LaRuGaGe2 in Imm2, No. 44
functional: r²SCAN
formation energy from the elements: -0.63 eV atom⁻¹

Li4OsO6 in C2/m, (010) surface
functional: HSE06, with the vacuum from r²SCAN+rVV10
IP (HSE06): 7.16 eV
HSE06 electron affinity of the most stable surface: 5.00 eV

perovskite KZnF3 in Pm-3m, No. 221
functional: r²SCAN
computed electronic band gap: 4.64 eV

Ga-doped Ge with a doping level of 10^19.85 cm⁻³ and a growth temperature of 900 °C
functional: our DFT code (r²SCAN)
log₁₀(p/cm⁻³): 19.85
acceptor energy level: 0.00847 eV
supersaturation Δμ: -0.778 eV

RbSnCl3 in R3c
functional: r²SCAN+rVV10
formation energy from the elements: -1.67 eV atom⁻¹

+1.5% strained Br-Si-NH-Si-Cl dimer structure
functional: r²SCAN ΔSCF with a full core hole
Si 2p core-level shift of the right atom: 1.25 eV

Ca2AsBr in I4_1/amd, No. 141
functional: PBEsol
total magnetic moment per atom: 0.00 μB/atom

ThPt2Al3 in P6/mmm, No. 191
functional: r²SCAN
total magnetic moment per atom: 0.00 μB/atom

MoS2 with 10^19.4 niobium dopant atoms per cubic centimetre, synthesized at 800 °C with the anion share set to 0.7
functional: VASP (PBEsol)
log₁₀(p/cm⁻³): 18.90
acceptor energy level: 0.0980 eV
solid solubility as log10(atoms/cm³): 20.71
supersaturation Δμ: -0.713 eV

RbPaO3 in R-3
functional: r²SCAN
formation energy from the elements: -3.29 eV atom⁻¹

half-Heusler YNiBi in F-43m, No. 216
functional: r²SCAN+rVV10
total magnetic moment per atom: 0.00 μB/atom

K2NiF4-type Ba2RuO4, (001) slab
functional: r²SCAN+rVV10
workfunction: 1.82 eV

KSnCl3 in P2_12_12_1, No. 19
functional: r²SCAN+rVV10
computed electronic band gap: 3.54 eV

ThMg2 in Fd-3m
functional: PBE
D_calc: 5.95 g cm⁻³
decomposition energy (negative if stable): 10 meV/atom
cohesive energy per atom: 3.09 eV atom⁻¹
Fermi-level density of states: 0.93 per eV per atom

Re2ZnAl2Si in P4mm, No. 99
functional: r²SCAN
total magnetic moment per atom: 0.00 μB/atom

La2GeI2 in P-3m1, No. 164
functional: HSE06
computed direct band gap: 0.74 eV